We ran PET-OMat-S (machine-learned potential) on the Se_S^0 defect (site 2 of 2) in ordered WS0.5Se1.5 in P3m1 (supercell size: 48 atoms, reference: pure elements) (remark: doubtful: it includes the strain energy of another functional's geometry) and found that its ΔEf is 0.42 eV.

When the Ta_Al^0 defect (site 1 of 2) in TaIr5Al4 in P4/mmm (supercell size: 40 atoms, reference: pure elements) is calculated with SCAN+rVV10 (remark: doubtful: it includes the strain energy of another functional's geometry), the ΔEf is 1.29 eV.

We ran vdW-DF-C09 on the V_Zr^0 defect in ZrPtS3Te in P3m1 (supercell size: 24 atoms, reference: pure elements) (remark: doubtful: it includes the strain energy of another functional's geometry) and found that its ΔEf is 7.94 eV.

When the La_Sc^0 defect in La2ScZrAs4 in P2/m (supercell size: 32 atoms, reference: pure elements) is calculated with HSE06 (remark: doubtful: it includes the strain energy of another functional's geometry), the ΔEf is 0.01 eV.

We ran rVV10 on the Po_i^0 defect in Pb2Bi2S3Po2 in P-3m1 (supercell size: 36 atoms, reference: pure elements) and found that its ΔEf is 2.09 eV.

When the In_P^0 defect (next to 4 Ga) in InGa3P3Sb in Pm (supercell size: 32 atoms, reference: pure elements) is calculated with PBEsol, the ΔEf is 1.73 eV.

When a neutral P vacancy (site 2 of 2) in Ga2Al2P3Sb in Amm2 (32-atom cell, from the pure elements) is calculated with BLYP+D3(BJ) (remark: doubtful: it includes the strain energy of another functional's geometry), the ΔEf is 4.07 eV.

When the V_Ni^0 defect in TaNi3 in P6_3/mmc (Ni-rich limit, 24-atom supercell) is calculated with PBEsol, the ΔEf is 2.10 eV.